Crystal & Symmetry & System & Theory & Remark & Result \\
\hline
the reaction Cu(hfac)(vtms)(g) + 7/2 N2O(g) → Cu(s) + vtms(g) + 5/4 CF4(g) + 7/4 CO2(g) + 2 CO(g) + 7/2 N2(g) + HF(g) & - & hfac: hexafluoroacetylacetonate, vtms: vinyltrimethylsilane, SiC5H12 & ωB97M-V with measured sublimation enthalpies & this method missed its lab check & enthalpy change of the reaction at 298 K -10.68 eV \\
adsorbate-free (100) surface of Si$_{0.5}$Ge$_{0.5}$ with p(2×2)-ordered tilted dimers & - & reacted BF3 (split into BF2 (on Ge) and F (on Si)), coverage 0.82 per nm² & r2SCAN on r2SCAN+rVV10 geometries & one random arrangement of the alloy; other products may be lower & change in the vacuum energy level from the adsorbate-free to the adsorbate-covered surface 0.27 eV \\
near-surface N out-diffusion in Mo(111) & - & the most weakly bound atom of an adsorbed layer of 5.8 N atoms/nm² (3 per cell), with the others left on the surface, from its most stable site up to 2.15 Å deep to that on the surface & rev-vdW-DF2 & not checked against measurements & overall barrier height excluding zero-point energy 1.38 eV; ZPE correction to the activation energy -0.02 eV; pre-exp. factor (300 °C) 7e+12 s⁻¹ \\
a-Ga-Zn-O (cation ratio Ga:Zn = 5:1) & - & O atom (bonded to 3 Ga; 3.17 Å from the defect) at an O vacancy with one H 3.9 Å away (charge -1; as H on metal; the missing O was bonded to 2 Ga and 2 Zn; the metals nearest to the vacant site are Ga at 1.4 Å, Ga at 1.7 Å, Ga at 2.1 Å, Ga at 3.0 Å and Ga at 3.6 Å) & HSE06 on r2SCAN geometries & such values missed their lab check; a learned potential made the glass; metals trap two of the electrons & ¹⁷O quadrupole coupling C_Q (eQV_zz/h) 5.78 MHz \\
the reaction Co(iPr-amd)2* → Co(CH3CH(CH2)NC(CH3)NCH(CH3)CH3)(iPr-amd)* + H* on Co/Si-terminated CoSi(100) precovered with 0.6 iPr-amd per nm² & - & 1.56 nm² cell, iPr-amd: N,N'-diisopropylacetamidinate & RPBE//rev-vdW-DF2 & the barrier may be far too high, as the path may not begin at the reactant's lowest pose; may be bound too weakly, as this method favours another spin & E$_{a}$,app (from the gas-phase reactant) 3.91 eV \\
SiH$_{3}$Cl_ad on the Si termination of tetragonal WSi$_{2}$(112) already bearing O adatoms at an areal density of 12.9 nm⁻² & - & 1.24 nm² cell & optB88-vdW//rev-vdW-DF2 & the same calculation in rev-vdW-DF2 missed its lab check on clean surfaces; the surface itself rearranges; it may split as it lands; may include a further rebuilding of the surface & energy of adsorption (negative = exothermic) -0.60 eV \\
(101)-oriented α-cristobalite SiO$_{2}$ with a single-silanol surface concentration of 4.9 × 10¹⁴ cm⁻² & - & F atom (in a molecule with no bond to the surface; bonded to I; F-I 1.83 Å) of intact adsorbed IF5, coverage 0.61 per nm² & PBEsol ΔSCF on r2SCAN+rVV10 geometries & not checked against measurements; less sure, as electrons probably drifted into a level that the hole pulls down & F 1s core-level shift relative to F bonded to I in gas-phase IF$_{5}$ (heavy-atom neighbor at 1.83 Å) -1.26 eV \\
an O vacancy with added F near the interface of amorphous HfO2 on amorphous SiO2 & - & 0.8 Å into the amorphous SiO2 from interface 1 & HSE06 & one site in one model; shallow levels aren't counted & most stable charge state over the full E$_{F}$ range of the a-HfO$_{2}$ bandgap 1 e \\
aluminum nitride & - & $\mathrm{Y_{Al}}$-$\mathrm{Mg_{Al}}$ complex, charge 0, spin 1/2, about Cs symmetry, nucleus: N with 3 Al at 1.84 to 1.86 Å and 1 Mg at 1.98 Å, 3.09 Å from the atom with the most spin, mean of 2 alike & r2SCAN on HSE06 geometries & in a test radical the isotropic part was over 25% off the all-electron value & ¹⁴N isotropic hyperfine coupling constant 2.23 MHz; ¹⁴N anisotropic hyperfine constant b (A∥ = a + 2b) 2.28 MHz \\
the reaction Ni(iPr-amd)2* → Ni(CH3CH(CH2)NC(CH3)NCH(CH3)CH3)(iPr-amd)* + H* on Al/Ni-terminated NiAl(110) precovered with 2.4 CH3 per nm² & - & 1.64 nm² cell, iPr-amd: N,N'-diisopropylacetamidinate & r2SCAN+rVV10//rev-vdW-DF2 & the same calculation in rev-vdW-DF2 missed its lab check on clean surfaces' barriers; the clean surface was searched harder than the layer; DFT didn't follow the whole path; it binds differently on the clean surface & coverage-induced shift of the transition-state energy from its clean-surface value, both relative to the gas phase -0.02 eV \\
Fe_6 on clean Si(100)-p(2×2) with buckled dimers & - & lowest form found, unreacted with the surface & HSE06+D3(BJ)//r2SCAN+rVV10 & the same calculation in r2SCAN+rVV10 missed its lab check; an atom lies within the surface; the lowest form lies wholly beneath the top layer; another search's cluster is lower in this method; a larger cell may hold a lower, longer shape; the program warned about an electronic state; its magnetic state differs between methods; the flat form isn't level & E$_{b}$ = (E$_{slab}$ + n E$_{atom}$ − E$_{cluster}$/slab)/n 2.82 eV \\
silicon carbide & P6$_{3}$mc, No. 186 & substitutional W on the Si site at the Si-core vacancy-type Frank partial, 4H polytype, Burgers vector 1/4[0001], line along ⟨11-20⟩, fault plane (0001), lowest core structure found, one defect per 12.3 Å of line & HSE06 on r2SCAN geometries & not checked against measurements & charge transition level ε(+1/0) in the bulk, relative to the VBM 1.69 eV; charge transition level ε(0/-1) in the bulk, relative to the VBM 3.13 eV \\